Simulation summary

Compound  Space group  System  Functional  Remark  Result  expt.
ScTaC2  P63/mmc  neutral antisite scandium on the tantalum sublattice, supercell size: 32 atoms  DFT-PBEsol  -  density of states within about 0.4 eV of the Fermi energy 0.218 states/eV per atom  -
beta-Ga2O3  C2/m  -  HSE06@PBE  -  calculated Eg 4.01 eV  band gap = 4.9 eV (monoclinic)
PtRu2GaAl2  Cmmm  -  DFT-PBE  -  electronic density of states at the Fermi level N(EF) 0.219 states/eV per atom  -
TaSiC2  P63mc  -  SevenNet-l3i5 (machine-learned potential)  -  C44 50.26 GPa  -
Ti3VO8  P1  neutral vanadium interstitial, supercell size: 36 atoms, reference: pure elements  DFT-PBEsol  -  formation energy -0.24 eV  -
HfTi4VN6  P3m1  -  DFT (r2SCAN)  -  ΔHf -1.82 eV/atom  -
W  -  substitutional zinc impurity, on 1 of 32 sublattice sites  RPBE  doubtful: it includes the strain energy of another functional's geometry  substitution energy E_sub 1.15 eV  -
WPt3  I4/mmm  Re substituting for W, 20% Re  DFT (r2SCAN)  -  density of states within about 0.4 eV of the Fermi energy 0.629 states/eV per atom  -
calcite-type GaBO3  R-3c  neutral Ga vacancy, 40-atom cell  DFT-PBEsol  -  mean radial shift ⟨Δr⟩ of the defect's first neighbours (negative if inward) 0.127 Å; largest displacement of a host atom 0.144 Å  -
Ru3Pt  Imm2  (1 0 0) surface, 4.1-Å-thick slab  DFT (r2SCAN)  -  average distance from each atom to its closest neighbor 2.467 Å; film thickness measured between the outermost atomic centers 2.875 Å; minimum atomic pair distance r_min 2.366 Å  -
NaAlSi  P4/nmm  neutral Na vacancy, 24-atom cell  DFT (r2SCAN)  -  mean radial shift ⟨Δr⟩ of the defect's first neighbours (negative if inward) -0.048 Å; largest displacement of a host atom 0.118 Å  -
MgZnO2  P4/mmm  (1 1 0) surface, 4.2-Å-thick slab  PBE+D4  doubtful: it includes the strain energy of another functional's geometry  surface energy per unit area 0.96 J m-2  -
Mg2Zn2S3Se  Cm  under +1.6% of biaxial strain in the (10-10) plane (on the ordered crystal's own axes)  DFT-PBEsol  -  cell length a 6.707 Å; cell length b 3.984 Å; unit-cell parameter c 13.16 Å  -
MgCdSe2  R3m  (11-20) surface, 10.8-Å-thick slab  DFT-PBEsol  doubtful: it includes the strain energy of another functional's geometry  surface energy per unit area 0.42 J m-2  -
RhPtAl2  P4/mmm  (1 1 0) surface, 4.4-Å-thick slab  DFT (r2SCAN)  -  density of states within about 0.2 eV of the Fermi energy 0.503 states/eV per atom  -
Fe2PtNi  Cmmm  neutral missing nickel atom, supercell size: 32 atoms, reference: pure elements  DFT-PBEsol  -  formation energy 2.06 eV  -
PtPdGeSi  Pmc21  (010) surface, 6.1 Å film  revPBE  doubtful: it includes the strain energy of another functional's geometry  surface energy per unit area 1.27 J m-2  -
CoCuTe4  P21/c  -  MACE-MPA-0 (machine-learned potential)  -  ΔHf -0.13 eV/atom  -
W6Mo  C2/m  (1 1 0) surface, 13.0-Å-thick slab  revPBE  -  density of states within about 0.2 eV of the Fermi energy 0.657 states/eV per atom  -
Sn2SSe  R-3m  (11-20) surface, 6.2-Å-thick slab  DFT-PBEsol  -  average distance from each atom to its closest neighbor 2.793 Å; film thickness measured between the outermost atomic centers 3.954 Å; minimum atomic pair distance r_min 2.712 Å  -
Nb2W2S3Se5  P3m1  chlorine on the selenium site (site 3 of 5), x_Cl = 6.67%  DFT (LDA)  doubtful  density of states within about 0.4 eV of the Fermi energy 0.340 states/eV per atom  -
SiGe5N8  I-4  -  DFT-PBEsol  doubtful  directionally averaged hole effective mass (harmonic mean) 1.488 m0  -
Nb4TiN5  I4/mmm  W substituting for Nb (site 1 of 2), 1 in 20  DFT (r2SCAN)  -  cell length a 3.077 Å; unit-cell parameter c 22.15 Å; average distance from the dopant site to its 6 nearest neighbors 2.202 Å; lattice volume change on a per-atom basis -0.229 %  -
InGaSSe  -  lead on the indium site in a sheet, on 1 of 9 sublattice sites  hybrid DFT (HSE06)  doubtful: the step to a band edge, which was taken from another method's bands, may not hold here  calculated E_LUMO − E_HOMO 0.400 eV  -
GaAl5Sb6  Pm  tin on the aluminum site (site 2 of 5), on 1 of 10 sublattice sites  DFT (r2SCAN)  doubtful: it includes the strain energy of another functional's geometry  substitution energy E_sub 1.23 eV  -
SiGe  Pmma  (001) surface, 11.0 Å film, hydrogen-capped  DFT (LDA)  -  VBM depth below vacuum 4.84 eV  -
TiTaC2  P4/mmm  (1 1 0) surface, 8.8-Å-thick slab  PET-OMat-S (machine-learned potential)  -  surface energy per unit area 1.37 J m-2  -
TaW3S8  Pmm2  indium on the tungsten site (site 3 of 3), on 1 of 6 sublattice sites  PET-OMAD-S (machine-learned potential)  doubtful: it includes the strain energy of another functional's geometry  substitution energy E_sub 4.61 eV  -
CoNiGeSi  Pmc21  (0 1 0) surface, 17.5-Å-thick slab  DFT (r2SCAN)  -  average distance from each atom to its closest neighbor 2.271 Å; film thickness measured between the outermost atomic centers 16.18 Å; minimum atomic pair distance r_min 2.213 Å  -
AlInGa2Zn2O8  Pm  -  mBJ  doubtful  directionally averaged hole effective mass (harmonic mean) 1.706 m0  -
CaAsTe3  R-3  isolated sheet, 2-layer stack  PBE+D3(BJ)  -  average distance from each atom to its closest neighbor 2.691 Å; geometric thickness (center to center of the outermost atoms) 11.13 Å; mean interlayer distance 7.231 Å  -
Fe3Ni2  R-3m  (0001) surface, 12.3 Å film  DFT-PBE  -  average distance from each atom to its closest neighbor 2.388 Å; film thickness measured between the outermost atomic centers 11.19 Å; minimum atomic pair distance r_min 2.329 Å  -